## CH3CHI* on F-precovered Ru(0001), 11.8 F nm⁻², surface cell area 1.02 nm²
rev-vdW-DF2 results
smallest bond length between C of the adsorbate and Ru of the surface: 2.15 angstrom
smallest bond length between I of the adsorbate and Ru of the surface: 2.76 angstrom
C-H bond length of the adsorbed species: 1.10 angstrom
internal C-C bond length of the adsorbate: 1.51 angstrom
C-I bond length of the adsorbed species: 2.21 angstrom

## CH3C(CH2)CH2/RuAl(110) with mixed Al/Ru termination
rev-vdW-DF2 results
smallest bond length between C of the adsorbate and Ru of the surface: 2.12 angstrom
smallest bond length between C of the adsorbate and Al of the surface: 2.47 angstrom
max. C-C bond length (adsorbate): 1.50 angstrom
C-H bond length of the adsorbed species: 1.14 angstrom